crystal	space group	system	theory	result
rhombohedral MnCoS2	R-3m	-	LDA	density of states within about 0.2 eV of the Fermi level 0.847 states/eV per atom; mean Fermi velocity 2.833 10⁵ m/s; spin polarisation near the Fermi level -44.11 %; largest spin moment on one atom 3.756 μB
rhombohedral In2NAs	R3m	Hg on the In site (3-fold site), on 1 of 14 sublattice sites	PBEsol	lattice constant a 3.844 Å; lattice constant c 19.89 Å; mean distance from the doped site to its 3 nearest neighbours 2.445 Å; change in volume per atom -0.132 %